Simulation summary

compound; symmetry; system; theory; mean electron mass [electron masses]
Al2ScLaO6; I-42m; pressure: 1.5 GPa; r2SCAN meta-GGA; 1.30
Hf3SrBa2O9; P-3m1; -; WC; 0.46